First-principles data

Ta$_4$ZrC$_5$ in I4/mmm, no. 139, neutral point defect V$_\text{Ta}$ (site 1 of 2), 50-atom host supercell
functional: r²SCAN+SOC
density of states within about 0.4 eV of the Fermi level: 0.256 states/eV per atom